First-principles data

| crystal | symmetry | system | functional | remark | defect formation energy [eV] |
|---|---|---|---|---|---|
| trigonal WNbS<sub>2</sub>Se<sub>2</sub> | P3m1, no. 156 | neutral W<sub>i</sub> defect, 48-atom supercell, referenced to the pure elements | r2SCAN | doubtful: it includes the strain energy of another functional's geometry | 5.38 |
| trigonal SnHfS<sub>2</sub>Te<sub>2</sub> | P3m1, no. 156 | neutral Sn<sub>Hf</sub> defect, 24-atom supercell, referenced to the pure elements | rVV10 | - | 2.99 |
| tetragonal Al<sub>3</sub>CuRu<sub>2</sub> | P4/nmm, no. 129 | neutral V<sub>Al</sub> defect (8-fold site), 24-atom supercell, referenced to the pure elements | HSE06 | doubtful: it includes the strain energy of another functional's geometry | 2.60 |
| monoclinic AlIn<sub>2</sub>PSb<sub>2</sub> | Cm, no. 8 | neutral V<sub>Sb</sub> defect (site 1 of 4), 36-atom supercell, referenced to the pure elements | MACE-MPA-0 (machine-learned potential) | - | 1.31 |
| rhombohedral PdCoGe<sub>4</sub> | R-3m, no. 166 | neutral H<sub>i</sub> defect, 24-atom supercell, referenced to the pure elements | r2SCAN | - | 0.91 |
| cubic SnNiPdZr | F-43m, no. 216 | neutral Ni<sub>Sn</sub> defect, 32-atom supercell, referenced to the pure elements | SevenNet-0 (machine-learned potential) | - | 0.60 |
| hexagonal Cu<sub>6</sub>Mg<sub>6</sub>Ca | P6/mmm, no. 191 | neutral Ca<sub>Mg</sub> defect (14-fold site), 39-atom supercell, referenced to the pure elements | BEEF-vdW | doubtful: it includes the strain energy of another functional's geometry | 0.46 |
| CdZn3S3Se | Amm2 | neutral Zn-on-Cd antisite, 32-atom cell, from the pure elements | HSE06 | doubtful: it includes the strain energy of another functional's geometry | -0.64 |
| orthorhombic Cu<sub>3</sub>La<sub>4</sub>S<sub>4</sub>O<sub>4</sub> | Fmm2, no. 42 | neutral V<sub>O</sub> defect (site 1 of 2), 30-atom supercell, referenced to the pure elements | r2SCAN | - | 3.51 |
| AgMnInTe3 | P1 | neutral Te interstitial, 36-atom cell, from the pure elements | r2SCAN+rVV10 | doubtful: it includes the strain energy of another functional's geometry | 1.34 |
| cubic InLiFr<sub>2</sub>Cl<sub>6</sub> | Fm-3m, no. 225 | neutral Kr<sub>i</sub> defect, 40-atom supercell, referenced to the pure elements | r2SCAN+D4 | - | 2.90 |
| tetragonal BeH<sub>2</sub> | I-42d, no. 122 | neutral O<sub>i</sub> defect, 48-atom supercell, referenced to the pure elements | SevenNet-l3i5+D3(BJ) (machine-learned potential) | - | -3.98 |